Calculated properties

aqueous cleavage of the Hf-O bond of Hf(OH)3-OZr(OH)3 (a cluster model of doped or mixed HfO2) by F⁻, 3 further explicit waters, etchant at 1 mol/L, a path on which the metal first binds the new group / ωB97M-V/SMD//B3LYP-D4 (remark: this method missed its lab check; includes the metal's uptake of water; the metal may hold too few waters; forms with a further bridge, which can be much lower, were left out) / ΔG_RC relative to isolated reactants (T = 25 °C): -59.3 kJ mol⁻¹ / activation free energy from the separated reactants to the first transition state (Hf–F bond formation) at 25 °C: -39.0 kJ mol⁻¹ / ΔG of the intermediate vs. separated reactants (bond intact, new ligand other than H2O on the metal, 25 °C): -121.8 kJ mol⁻¹ / Gibbs energy at 25 °C of the second transition state, where the hafnium–oxygen bond breaks, referenced to infinitely separated reactants: -65.1 kJ mol⁻¹
product complex for the gas-phase ligand-exchange reaction Hf(CH3O)4 + SiH2Cl2 → Hf(CH3O)3Cl + SiH2ClOCH3, singlet / ωB97X-D3(BJ) / entropy relative to the separated reactants at 298 K and 1 bar: -191.8 J/(mol K) / O–Si bond length (additional bond between the reactants): 1.93 Å / Mayer bond order of the extra oxygen–silicon bond connecting the two reactant fragments: 0.50 / Hirshfeld charge of the first reactant fragment: 0.31 e
gaseous Cu(acac)(NCMe), name: (acetonitrile)(acetylacetonato)copper / PBE0-D3(BJ)//ωB97X-D3(BJ) (remark: not checked against measurements) / vertical electron detachment energy of the rearranged anion: 1.97 eV
theta-aluminum(III) oxide, vacancy–hydrogen defect pair (Va_Al–H_i), charge -2, Cs symmetry / HSE06 at r2SCAN's lattice / H-O bond distance at the defect in the 100-site cell with one k-point: 0.960 Å / r(H···O) (defect H to nearest acceptor it faces, 100-site cell, 1×1×1 k-mesh): 2.193 Å
step 1,3-cyclohexadiene* → cyclo[CH2CHCHCHCHCH]* + H* on Ir(111) bearing a precoverage of 2.9 CH2CHCH2 per nm², 1.03 nm² cell, chd: 1,3-cyclohexadiene / rev-vdW-DF2 (remark: this method missed its lab check on clean surfaces' barriers; the layer rearranges into a higher form than its reference, and a lower one may exist) / activation energy (E_a) relative to the adsorbed reactant state: 0.64 eV / change in transition-state energy from the clean surface, with both energies relative to the gas: 0.85 eV
zinc-blende carborundum, gold dopant on a carbon site, charge +1 / DFT (r2SCAN) (remark: rough, as its electronic state depends on the k-points) / Au-Si bond length (3 nearest Si atoms): 2.32 Å / k_stretch(Au–Si) for the 3 nearest Si atoms: 10.0 eV/Å² / 4th shortest Au–Si interatomic distance: 2.34 Å / k_stretch(Au–Si) for the 4th nearest Si: 10.8 eV/Å²
CH3CNHCH* → CH3CNCH* + H* on Co/Si-terminated CoSi2(110) / rev-vdW-DF2 / r(N···H) of the scissile bond in the transition structure: 1.50 Å / magnitude of the imaginary vibrational wavenumber at the saddle point, slab kept rigid: 1208 1/cm / q_Bader(ads) at the TS: -1.67 e / E_ZPE(TS) − E_ZPE(IS): -0.27 eV
monoclinic zirconium(IV) oxide, carbon–magnesium defect pair (C_O–Mg_Zr), charge -1, spin 1/2, on the O site with 3 Zr at a mean 2.09 Å, about C1 symmetry, nucleus: Zr with 6 O at 2.05 to 2.29 Å and 1 C at 2.61 Å, 2.61 Å from the atom with the most spin / hybrid DFT (HSE06) (remark: this charge is never the stable one; the isotropic part lacks core polarization) / axial hyperfine parameter b of ⁹¹Zr (defined by A∥ = a + 2b): -9.40 MHz
yttrium-doped zinc blende Zn0.67Mg0.33O, 12.5% of cation sites, with vacancy compensation on 6.25% of cation sites, stress-free, one quasi-random Zn23Mg16Y6O48 cell / r2SCAN+rVV10 / ECN of Zn: 4.0 / mean bond length at Zn sites: 1.973 Å / ECN of Mg: 4.0 / mean bond length at Mg sites: 1.959 Å / ECN of Y: 4.5 / mean bond length at Y sites: 2.207 Å
monoclinic HfO2(001) with a bridging hydroxyl coverage of 7.6 OH/nm², reaction O-H* + HfCl4 → O-HfCl3* + HCl (first ligand exchange), 1.06 nm² cell / r2SCAN+rVV10 (remark: this method missed its lab check on barriers; a higher saddle may lie on the way; a lower path may exist; the saddle covers only a later part of the step; the saddle covers only part of the step) / reverse barrier from the adsorbed products: 0.63 eV
TiN(111) terminated by a full O layer in the next N positions, with H bound to one O in three, band of the Mo-Cl stretch of Cl bonded to Mo (mixed with the motion of the slab's own bonds; one mode per cell) at the reacting site after the step O-H* + MoO2Cl2 → O-MoO2Cl* + HCl, 0.9 nm² cell / DFT (PBEsol) (remark: not checked against measurements; an idealized termination; the product may have lower forms) / absolute IR intensity A per cell (E-field perpendicular to the surface): 31 km/mol
germanium monovacancy near the interface of GeO2 with the (001) face of germanium, 5.1 Å into the Ge from interface 1, at a site bonded to 4 Ge / TASK (remark: one site in one model; not converged with the cell's size; the same calculation in HSE06 missed its lab check) / Hubbard U of the defect level, U_eff, with q = 0 as the middle charge state: 0.58 eV / Hubbard U of the defect level, U_eff, with q = -1 as the middle charge state: 0.14 eV / Hubbard U of the defect level, U_eff, with q = -2 as the middle charge state: 0.51 eV
shorted capacitor of polar (Pca21) ZrO2 (001) on Ti-ended TiN(111) and under Mo(110), 8 cation planes thick, rock-salt TiN and bcc Mo strained to fit the film, abrupt single-domain model, polarization counted from cubic fluorite, polarized toward the top interface, at the interface that the polarization points away from / r2SCAN+rVV10 (remark: not checked against measurements) / vertical distance between the outermost film cations and the electrode's surface plane: 2.82 Å / vertical buckling in the electrode's terminating layer at the interface: 0.16 Å / Bader charge per unit area of the electrode half nearer the interface: 6.06 e/nm² / average Bader charge of the film's outermost O atoms: -1.41 e / height of the film's outermost O atom relative to its last cation plane: 1.68 Å
B3 aluminium arsenide, beryllium–beryllium defect pair (Be_Al–Be_Al), in its lowest form at each charge / DD-r2SCAN (remark: not checked against measurements) / lowest principal value of the elastic dipole tensor for q = -1, E_F = E_VBM (positive = expansive): -12.0 eV / elastic dipole P_mid (intermediate eigenvalue, positive for outward expansion of the crystal), charge -1, E_F = VBM: -7.8 eV / largest elastic dipole eigenvalue at charge -1, Fermi energy at the valence-band maximum (positive if the lattice expands): -7.7 eV
the reaction SiH3CH3* → SiH2CH3* + H* on Co/Si-terminated CoSi(100) precovered with 1.3 iPr-amd per nm², 1.56 nm² cell, iPr-amd: N,N'-diisopropylacetamidinate / harmonic transition-state theory on optB88-vdW//rev-vdW-DF2 (remark: the same calculation in rev-vdW-DF2 missed its lab check on clean surfaces' barriers; it may split as it lands) / log10 of the rate constant of the forward reaction in s⁻¹ at 200 °C: 11.2 / log10 of the rate constant of the forward reaction in s⁻¹ at 300 °C: 11.6 / log10 of the rate constant of the forward reaction in s⁻¹ at 400 °C: 11.8
amorphous oxide of Ga and Zn in the atomic ratio 5:1, Ga atom (with a share of the trapped electrons; neighbours O at 1.88, 1.91 and 1.94 Å; nearest metal Ga at 2.76 Å; 1.49 Å from the defect) at an O vacancy with one H 2.4 Å away (charge -1; as H on metal; the missing O was bonded to 3 Ga; the metals nearest to the vacant site are Ga at 1.5 Å, Ga at 1.7 Å, Ga at 2.1 Å, Ga at 3.1 Å and Zn at 3.4 Å) / DFT (r2SCAN) (remark: not checked against measurements; a learned potential made the glass; metals trap two of the electrons; without the cell's charged background, about 0.2 eV higher per unit of positive charge; with the core hole its sign may differ) / Ga 1s XPS binding energy shift (initial-state approximation) referenced to the mean of all Ga sites in the defect-free film: -0.45 eV / Ga 1s binding energy shift without final-state effects, relative to the same atom in the absence of the defect: -0.01 eV
amorphous oxide of In and Zn in the atomic ratio 2:1, O atom (bonded to 3 In; 3.77 Å from the defect) at an O vacancy (charge 0; the missing O was bonded to 3 In and 1 Zn; nearest metals Zn at 1.8 Å, In at 1.8 Å, In at 2.5 Å, In at 2.7 Å and Zn at 3.8 Å) / LAK on r2SCAN geometries (remark: such values missed their lab check; a learned potential made the glass; the sign means little, as η is near 1) / NQCC C_Q for ¹⁷O: -3.99 MHz
bare (10-10) facet of AlN, band of the C-H stretch of CH3 bonded to N (the 4th highest in wavenumber of 6 such; 2 modes per cell) at the reacting site after the step Hf(NMe2)4 → Hf(NMe2)3* + NMe2*, 0.9 nm² cell / HSE06-D3(BJ) (remark: the product may have lower forms) / mean length of the bonds involved in the stretch: 1.095 Å
zircon-type hafnium(IV) silicate, fluorine–hydrogen defect pair (F_O–H_i), charge +1, spin 1/2, about C1 symmetry, nucleus: Si with 3 O at 1.60 to 1.61 Å and 1 F at 1.70 Å, 1.98 Å from the atom with the most spin / DD-PBE0 on HSE06 geometries (remark: this charge is never the stable one; the isotropic part lacks core polarization) / A_iso(²⁹Si): 23.9 MHz / axial component b of the ²⁹Si hyperfine tensor (A∥ = a + 2b): -3.51 MHz
H-free amorphous silicon oxycarbide (9% C) with one extra Y atom, Fermi level at mid-gap / PBEsol on r2SCAN geometries (remark: not checked against measurements; the glass is a bond-switching model) / energetically favoured charge state: 1 e
amorphous In-Ga-Zn oxide (In:Ga:Zn = 1:1:4), nearest metal to an H on metal at an O vacancy holding one H (charge +1) / LAK on r2SCAN geometries (remark: such values missed their lab check; a learned potential made the glass; some sites include a lasting rearrangement of the glass) / largest magnitude of the ⁷¹Ga quadrupole coupling constant C_Q over 8 sites where the metal is Ga: 31.1 MHz / 1σ variability of the ⁷¹Ga QCC magnitude (C_Q) among 8 Ga sites: 9.5 MHz
silicon–carbon bond cleavage by the F⁻ ion in water for SiC or SiCO modeled as the cluster SiF3-CH2Si(OH)3, 3 further explicit waters, etchant at 1 mol/L, an alternative to the lowest path found, associative path / ωB97M-V/SMD//B3LYP-D4 (remark: this method missed its lab check; the vibrations don't confirm a saddle) / Gibbs free energy barrier at 25 °C (largest rise from the reactants or any preceding minimum): 127.5 kJ mol⁻¹
amorphous oxide of In and Zn in the atomic ratio 1:2, O atom (neighbours Zn at 1.89 Å (which has 3 O), Zn at 1.96 Å (4 O), Zn at 2.00 Å (4 O), Zn at 2.05 Å (4 O); 3.11 Å from the defect) at an O vacancy (charge 0; the missing O was bonded to 2 In and 2 Zn; nearest metals In at 1.5 Å, Zn at 1.9 Å, Zn at 2.4 Å, In at 2.5 Å and Zn at 2.9 Å) / LAK on r2SCAN geometries (remark: such values missed their lab check; a learned potential made the glass; includes a lasting rearrangement of the glass) / NQCC C_Q for ¹⁷O: 2.14 MHz / asymmetry parameter of the nuclear quadrupole interaction: 0.44
formation of CpNiH and GeH3CH2CHCH2 from CpNi(allyl) and GeH4 by gas-phase ligand exchange / collision-limit rate theory on ωB97M-V//ωB97X-D3(BJ) (remark: not checked against measurements; no saddle was found, and the real rate may be far lower; needs a change of spin, so may be far slower; a second search found a slower path, over a saddle) / log₁₀ k_∞ at 100 °C (upper limit, singlet PES, k_∞ in cm³ molec⁻¹ s⁻¹): -20.4 / log₁₀ k_∞ at 200 °C (upper limit, singlet PES, k_∞ in cm³ molec⁻¹ s⁻¹): -17.3 / log₁₀ k_∞ at 300 °C (upper limit, singlet PES, k_∞ in cm³ molec⁻¹ s⁻¹): -15.2 / log₁₀ k_∞ at 400 °C (upper limit, singlet PES, k_∞ in cm³ molec⁻¹ s⁻¹): -13.8
Ruddlesden-Popper phase Ba5Ti4O13, stress-free, space group Fmm2, the ideal Ruddlesden-Popper cell's axes a ≤ b, single domain at 0 K and fixed strain / r2SCAN+rVV10 with PBEsol's Born charges and ε∞ (remark: this method missed its lab check; functionals disagree over twofold along one direction; the cell is polar, so this may be a frozen ferroelectric's response) / lowest principal static dielectric constant: 34.7 / middle principal value of the diagonalised static permittivity tensor: 49.6 / maximum principal static relative permittivity: 55.7
clean Al(111) surface, N atom (in C6H14N; bonded to 2 C, and to Al of the surface) of the adsorbed product of the step SiH3(NiPr2) → SiH3* + NiPr2*, coverage 0.91 per nm² / RPBE ΔSCF on r2SCAN+rVV10 geometries (remark: its lab check passed, but had no case like this; the product may have lower forms) / BE(N 1s) relative to the Fermi edge with single-line experimental calibration: 397.07 eV
reaction MoF6(g) + 14 SiHCl3(g) → MoSi2(s) + 21/2 SiCl4(g) + 3/2 SiF4(g) + 7 H2(g) / ωB97M-V with measured sublimation enthalpies and rev-vdW-DF2's formation energy of the solid (remark: this method missed its lab check) / ΔH(298 K) of reaction: -9.87 eV
amorphous In-Ga-Zn oxide (In:Ga:Zn = 3:1:1), O atom (bonded to 4 In at 2.14 to 2.37 Å), defect-free, quenched sample 6 / HSE06 on r2SCAN geometries (remark: such values missed their lab check; a learned potential made the glass) / NQCC C_Q for ¹⁷O: -2.99 MHz
gaseous CuClBr, name: bromochlorocopper / r2SCAN-D4//ωB97X-D3(BJ) (remark: the double hybrid and the other functionals disagree) / adiabatic electron affinity: 3.72 eV
first intermediate in the aqueous cleavage of the Si-N bond of Si(NH2)F2-NHSiH3 (a cluster model of silicon nitride) by two HF, 3 further explicit waters, etchant at 1 mol/L, its parts already together, associative path; at this point: adduct / B3LYP-D4/C-PCM / interatomic distance r(Si-N) for the bond to the departing group: 1.722 Å
N2H4* → NH2NH* + H* on Mo(110) precovered with 3.6 PF3/nm², 1.12 nm² cell / rev-vdW-DF2 (remark: the barrier may be too high, as the path starts above the reactants' lowest state) / r(N···H) of the scissile bond in the transition structure: 1.33 Å / magnitude of the imaginary vibrational wavenumber at the saddle point, slab kept rigid: 1242 1/cm / q_Bader(ads) at the TS: -0.17 e / E_ZPE(TS) − E_ZPE(IS): -0.19 eV
F adsorbed on clean InP(110), coverage 16.3 nm⁻², 1.47 nm² cell / HSE06//r2SCAN+rVV10 (remark: a rebuilt layer, which a real surface needn't reach; r2SCAN+rVV10 missed its lab check on level shifts) / vacuum potential energy step change from the unmodified surface, relative to the deep-slab potential: 0.84 eV